ordered Sn0.5Si0.5C (P3m1) | PBE | length of lattice vector a 3.348 angstrom | c-axis length 11.02 angstrom
LaYAl2O6 (R32), Pb substituting for Al, 1 in 8 | PBEsol | length of lattice vector a 5.398 angstrom | c-axis length 13.17 angstrom | ⟨dNN⟩ (dopant site, 6-fold coordination) 2.222 angstrom | relative variation of the volume per atom 5.950 %
Mo3VS7Se (P3m1), Cr substituting for Mo (site 3 of 3), dopant: Cr, 16.7% | rev-vdW-DF2 | length of lattice vector a 3.168 angstrom | c-axis length 24.48 angstrom | ⟨dNN⟩ (dopant site, 6-fold coordination) 2.324 angstrom | relative variation of the volume per atom -1.328 %
tetragonal bismuth oxyiodide | PBE+D3(BJ) | length of lattice vector a 4.002 angstrom | c-axis length 9.118 angstrom [experimental value: a = 3.985, c = 9.129 Å (PbFCl type)]
RuCo2 (P-3m1) | PBEsol (remark: not the ground state) | length of lattice vector a 2.553 angstrom | c-axis length 6.102 angstrom | D_calc 10.55 g/cm³ | average nearest-neighbor distance ⟨dNN⟩ 2.470 angstrom | Co–neighbour distance averaged over the 12 closest atoms 2.522 angstrom
yttrium platinum antimonide (F-43m), Sc substituting for Y, sublattice concentration 1/8 | PBE | length of lattice vector a 6.591 angstrom | ⟨dNN⟩ (dopant site, 4-fold coordination) 2.760 angstrom | relative variation of the volume per atom -1.196 %
TaW2 (Fmmm) | PBEsol | length of lattice vector a 3.181 angstrom | cell parameter along the b axis 4.540 angstrom | c-axis length 13.50 angstrom | D_calc 18.70 g/cm³ | average nearest-neighbor distance ⟨dNN⟩ 2.727 angstrom | shortest nearest-neighbor distance 2.704 angstrom
SrCaW2O8 (I-4), vanadium substituting for W (site 1 of 2), sublattice concentration 1/4 | PBE | length of lattice vector a 5.383 angstrom | c-axis length 11.85 angstrom | ⟨dNN⟩ (dopant site, 4-fold coordination) 1.735 angstrom | relative variation of the volume per atom -0.855 %
germanium nitride (I-43d), Bi substituting for Ge, dopant: Bi, 16.7% | PBEsol | length of lattice vector a 7.041 angstrom | ⟨dNN⟩ (dopant site, 4-fold coordination) 2.131 angstrom | relative variation of the volume per atom 9.191 %
Mo4S3Se4Te (Pm) | r2SCAN+D3(BJ) | length of lattice vector a 5.670 angstrom | cell parameter along the b axis 3.278 angstrom | c-axis length 12.93 angstrom
titanium trisulfide (P2_1/m), Cl substituting for S (site 3 of 3), 4.17% Cl-doped, under +0.75% (001) epitaxial strain | PBE+D3(BJ) | length of lattice vector a 4.934 angstrom | cell parameter along the b axis 3.400 angstrom | c-axis length 8.616 angstrom | mean distance between the dopant and the closest atom 2.518 angstrom | relative variation of the volume per atom -0.199 %
Pt3PdBi8 (R-3) | PBE | length of lattice vector a 9.675 angstrom | c-axis length 11.75 angstrom | D_calc 12.36 g/cm³ | average nearest-neighbor distance ⟨dNN⟩ 2.812 angstrom | shortest nearest-neighbor distance 2.808 angstrom
ordered Sn0.125Ge0.875 (P3m1), Bi substituting for Sn, sublattice concentration 1/4 | PBEsol | length of lattice vector a 4.103 angstrom | c-axis length 13.51 angstrom | ⟨dNN⟩ (dopant site, 4-fold coordination) 2.716 angstrom | relative variation of the volume per atom 1.022 %
ordered In0.5Ga0.5N, slab cut parallel to the (11-20) plane, slab thickness of about 8 Å, surface indexed in the ordered cell | LDA | length of lattice vector a 5.449 angstrom | cell parameter along the b axis 5.748 angstrom | average nearest-neighbor distance ⟨dNN⟩ 1.938 angstrom | separation of the outermost nuclei along the surface normal 6.959 angstrom
ordered In0.5Ga0.5Sb (Cm) | PBEsol | length of lattice vector a 6.441 angstrom | cell parameter along the b axis 5.653 angstrom | c-axis length 10.91 angstrom
Zn2PI (R3m), S substituting for P, sublattice concentration 1/7 | PBEsol | length of lattice vector a 4.026 angstrom | c-axis length 21.33 angstrom | ⟨dNN⟩ (dopant site, 4-fold coordination) 2.371 angstrom | relative variation of the volume per atom -0.530 %